DFT results

With HSE12s, we obtain for the (010) facet of Sc-Co-Cu compound Sc₃CoCu₂ [No. 65] (13.4 Å film) (remark: doubtful) a maximum site-projected spin moment of 1.759 Bohr magnetons. With GGA-PBEsol, we obtain for the (112̄0) facet of Ti₄CrAlN₂ (titanium chromium aluminum nitride) [No. 187] (5.9 Å film) (remark: doubtful) a surface energy γ of 2.27 J/m2. With HSE, we obtain for an Al_{Cd} center in Mg₂CdHgSe₄ (magnesium cadmium mercury selenide) [No. 156] (1 in 4) a calculated largest E_g near the Fermi energy of 1.274 eV and a calculated occupied-unoccupied gap of 0.000 eV. Calculations on TaMoC₂ (tantalum molybdenum carbide) [No. 3] with r²SCAN yield an average DOS within approximately ±0.4 eV of the Fermi level of 0.570 states/eV per atom, a G_VRH of 181.1 GPa, a Hill Young's modulus E_H of 459.3 GPa, a Poisson's ratio from the Hill-averaged bulk and shear moduli of 0.269, a polycrystalline longitudinal sound velocity of 7.067 km s⁻¹ and a transverse sound velocity v_t of the polycrystalline aggregate of 3.976 km s⁻¹. Calculations on the Ni-Au-In compound Ni₂AuIn₄ [No. 166] with HSE12s yield an average DOS within approximately ±0.2 eV of the Fermi level of 0.360 states/eV per atom. With GGA-PBEsol, we obtain for a neutral V_{Rh} center in Y-Rh-Zn compound Y₆RhZn [No. 12] (32-atom cell) an average DOS within approximately ±0.4 eV of the Fermi level of 1.272 states/eV per atom. With HSE12, we obtain for the (110) facet of Ru-Co-Al compound Ru₄CoAl₅ [No. 123] (8.3 Å film) (remark: doubtful: it includes the strain energy of another functional's geometry) a surface energy γ of 2.56 J/m2. Calculations on the La-Pt-Pd-In compound LaPtPdIn [No. 160] with PET-OMat-S (machine-learned potential) yield a ΔH_f of -0.86 eV atom⁻¹. With PET-OMat-S (machine-learned potential), we obtain for the (101) surface of Mg2Rh2Zn [P4/mbm] (13.2 Å film) a surface energy γ of 1.49 J/m2. With r²SCAN, we obtain for a neutral Ga_{Cu} center in Ti₂Co₂Cu₂GaAl [No. 115] (32-atom cell) an average outward displacement of the defect's nearest neighbors of 0.050 Å and a maximum host-atom displacement Δr_max of 0.067 Å. Calculations on a neutral Ga_{Se} center (site 3 of 3) in ordered GaSe₀.₇₅S₀.₂₅ [No. 187] (48-atom cell) with DFT-LDA (remark: doubtful: the moment doesn't fit the electron count, so bands are partly filled on this k-mesh) yield a M_tot per cell of 0.729 Bohr magnetons and a maximum site-projected spin moment of 0.092 Bohr magnetons. Calculations on a neutral Sr interstitial in SrRh6Sn3As [P-6m2] (33-atom cell, from the pure elements) with HSE (remark: doubtful: it includes the strain energy of another functional's geometry) yield an energy of formation of 4.52 eV.